Calculated properties

## amorphous In-Ga-Zn oxide (In:Ga:Zn = 1:3:6), O atom (bonded to 3 Zn; 3.39 Å from the defect) at an O vacancy holding one H (charge +1; as H on metal; the missing O was bonded to 2 Ga and 1 Zn; nearest metals Ga at 1.8 Å, Ga at 1.8 Å, Zn at 2.6 Å, Zn at 3.2 Å and Ga at 3.4 Å)
r2SCAN meta-GGA results
remark: such values missed their lab check; a learned potential made the glass
¹⁷O quadrupolar coupling constant C_Q: 4.11 MHz
EFG asymmetry parameter η: 0.41

## amorphous In-Zn oxide (In:Zn = 1:3), O atom (bonded to 1 In and 3 Zn; 3.14 Å from the defect) at an O vacancy holding two H (charge +2; as one H on metal and a hydroxyl; the missing O was bonded to 4 Zn; nearest metals Zn at 1.9 Å, Zn at 1.9 Å, Zn at 2.1 Å, Zn at 3.2 Å and Zn at 3.4 Å)
LAK on r²SCAN geometries results
remark: such values missed their lab check; a learned potential made the glass
¹⁷O quadrupolar coupling constant C_Q: -2.84 MHz

## alpha-quartz silicon(IV) oxide, P(Si)–Zr(Si), charge 0, spin 1/2, about C1 symmetry, nucleus: Si with 4 O at 1.60 to 1.63 Å, 3.0 Å from the atom with the most spin
HSE06 hybrid DFT results
remark: this charge is never the stable one
site spin magnetisation (Voronoi-cell integration): 0.004 electrons
Ns↑ − Ns↓ in the atom's PAW sphere: 0.001 electrons
p-orbital spin population in the atom's PAW sphere: 0.001 electrons
d-orbital spin population in the atom's PAW sphere: 0.001 electrons

## rutile TiO2 (P42/mnm), vanadium (V, which isn't a vacancy) on Ti's site, charge 0, spin 1/2, about C2v symmetry, nucleus: V with 6 O at 1.73 to 2.16 Å, part of the defect and with the most spin
DD-PBE0 on HSE06 geometries results
remark: its structure isn't quite that of the measured centre
site spin magnetisation (Voronoi-cell integration): 0.954 electrons

## amorphous phase of Hf2Si2O5N2, one H2O molecule
transition-state theory on PBE0-D3(BJ) on r²SCAN+rVV10 geometries results
remark: not checked against measurements; a learned potential made the glass; for the intact gas, which may also react with the glass; may be too low, as a cell with no path isn't counted; uncertain by an order of magnitude or more; a real film may be far more permeable; in some cells the gas reacts beyond the saddle, or a lower path may be missing
median log10 gas permeability over 4 cells (mol·m⁻¹·s⁻¹·Pa⁻¹, dilute limit, 200 °C): -37.4
median log10 gas permeability over 4 cells (mol·m⁻¹·s⁻¹·Pa⁻¹, dilute limit, 400 °C): -31.2
median log10 gas permeability over 4 cells (mol·m⁻¹·s⁻¹·Pa⁻¹, dilute limit, 900 °C): -24.7

## gaseous AlH2(NMe2), name: (dimethylamido)dihydridoaluminium
binary-encounter-Bethe (BEB) theory on G0W0 levels//ωB97X-D3(BJ) results
remark: not checked against measurements
70 eV total electron ionisation (EI) cross-section: 12.5 Å²
100 eV total electron ionisation (EI) cross-section: 11.9 Å²
200 eV total electron ionisation (EI) cross-section: 9.18 Å²
500 eV total electron ionisation (EI) cross-section: 5.27 Å²
1000 eV total electron ionisation (EI) cross-section: 3.16 Å²

## amorphous phase of In-Ga-Zn-O with 1:4:1 cation stoichiometry, Ga atom (neighbours O at 1.83, 1.89 and 1.94 Å; H at 1.52 Å; nearest metal Ga at 3.11 Å; 1.52 Å from the defect) at an O vacancy holding one H (charge -1; as H on metal; the missing O was bonded to 1 In and 2 Ga; nearest metals In at 1.7 Å, Ga at 1.9 Å, Ga at 1.9 Å, Ga at 3.2 Å and Ga at 3.6 Å)
LAK ΔSCF on r²SCAN geometries results
remark: not checked against measurements; a learned potential made the glass; metals trap two of the electrons, and in HSE06 such forms are almost never as stable as charge +1; without the cell's charged background, about 0.2 eV higher per unit of positive charge
gallium 2p core-level binding energy minus its mean value in the film without defects: -0.40 eV

## (2×1)-reconstructed Ge(100) surface with one Ge–OH and one Ge–H per dimer, all Ge–OH on the same side of the row, Si atom (in SiH2; bonded to 2 H, and to O and Ge of the surface) of reacted Si2H6 (split into H3OSi (with OH from the slab, on Ge) and H4Si (with no bond to the surface)), coverage 0.78 per nm²
HSE06 ΔSCF on r²SCAN+rVV10 geometries results
remark: its lab check passed, but had no case like this; other products may be lower
Si 2p3/2 core-level binding energy (CLBE, from the surface's pre-adsorption vacuum level, aligned to one measured peak): 105.67 eV

## cubic diindium trioxide, Hf(In)–O(i), charge 0, spin 1/2, on the In site with 6 O at a mean 2.19 Å, about C1 symmetry, nucleus: In with 6 O at 2.10 to 2.23 Å, 2.1 Å from the atom with the most spin
HSE06 hybrid DFT results
remark: this charge is never the stable one
e²Qq/h of ¹¹⁵In: 187 MHz
EFG asymmetry parameter η: 0.34
site spin magnetisation (Voronoi-cell integration): -0.006 electrons
Ns↑ − Ns↓ in the atom's PAW sphere: -0.003 electrons
p-orbital spin population in the atom's PAW sphere: -0.004 electrons

## MoO2Cl2* + B* → MoO2Cl* + BCl* on Mo(321) (16.2 B/nm² precoverage), 1.11 nm² cell
harmonic transition-state theory on rev-vdW-DF2 results
remark: this method missed its lab check on clean surfaces' barriers; it may split as it lands; the barrier may be far too high, as the path may not begin at the reactant's lowest pose; the surface itself rearranges; the layer rearranges into a higher form than its reference, and a lower one may exist; the search may have missed a lower arrangement of the layer; may be too fast, as any rise to the separated fragments isn't counted
log10 of the forward rate constant in site⁻¹ s⁻¹ at 200 °C and unit coverages: -2.0
log10 of the forward rate constant in site⁻¹ s⁻¹ at 300 °C and unit coverages: 0.6
log10 of the forward rate constant in site⁻¹ s⁻¹ at 400 °C and unit coverages: 2.5

## β-Si3N4(0001) with 6.0 NH2 and 6.0 NH per nm², reaction N-SiH(NH2)(NMe2)* + NH3 → N-SiH(NH2)2* + HNMe2 (co-reactant's ligand exchange; following N-H* + SiH(NMe2)3 → N-SiH(NMe2)2* + HNMe2 and then N-SiH(NMe2)2* + NH3 → N-SiH(NH2)(NMe2)* + HNMe2; the grafted Si is bonded to one NH of the surface), 1.50 nm² cell
rev-vdW-DF2//r²SCAN+rVV10 results
remark: r2SCAN+rVV10 missed its lab check on barriers
energy barrier relative to the adsorbed reactants: 1.32 eV
ΔE‡ relative to separated reactants: 0.99 eV
ΔE‡_rev (adsorbed products → TS): 1.19 eV

## wurtzite GaN (P63mc), B on Ga's site next to interstitial Ga, charge 0, spin 1/2, about Cs symmetry, nucleus: N with 4 Ga at 1.92 to 1.96 Å, 3.92 Å from the atom with the most spin, mean of 2 alike
HSE06 hybrid DFT results
p-orbital spin population in the atom's PAW sphere: 0.022 electrons

## adsorbate-free Ni(111) surface, ordered monolayer of the sulfonic acid C4H10O3S (R-SO3H → RSO3* + ½ H2, R = butyl), 3.85 molecules per nm², 1 per cell
optB88-vdW on rev-vdW-DF2 geometries results
remark: not checked against measurements; uncertain by about 0.2 μB
ΔM_spin of the FM slab upon adsorption: 0.2 μB per molecule

## amorphous phase of In-Ga-Zn-O with 1:2:1 cation stoichiometry, mean spectrum of 8 random O atoms, defect-free, quenched sample 5, 1 eV broadening, energy scale calibrated to ZnO's measured peak
r²SCAN with half a core hole results
remark: such values missed their lab check; a learned potential made the glass
O K-edge onset energy (σ = 0.25 Mb): 532.30 eV
O K-edge absorption centroid position in the 528–548 eV window: 539.12 eV
energy of the absorption maximum in the single-peaked O K-edge spectrum: 537.7 eV

## near-interfacial V_O in an amorphous La2O3/SiO2 bilayer, both layers amorphous, 0.3 Å into the amorphous SiO2 from interface 1, at a site bonded to 2 La + 1 Si, Fermi level at the VBM of amorphous La2O3, against O2 molecules
HISS results
remark: one site in one model; not converged with the cell's size; not checked against measurements
formation energy of the defect with charge q = +2: 0.28 eV

## zinc blende ZnS(110), unpassivated, etch step HF(g) → F (on 1 Zn) + H (on 1 S), with the surface's Zn-S parted (HF splitting its H-F bond, starting over Zn and S), 1.22 nm² cell
transition-state theory on r²SCAN+rVV10 results
remark: not checked against measurements
log10 of the reaction rate per free site (s⁻¹) from the gas at 1 Torr and 250 °C: 0.8
log10 of the reaction rate per free site (s⁻¹) from the gas at 1 Torr and 600 °C: 1.7
log10 of the first-order rate constant in s⁻¹ for reaction of the adsorbed reactant at 25 °C: -1.1
log10 of the first-order rate constant in s⁻¹ for reaction of the adsorbed reactant at 250 °C: 4.8
log10 of the first-order rate constant in s⁻¹ for reaction of the adsorbed reactant at 600 °C: 7.9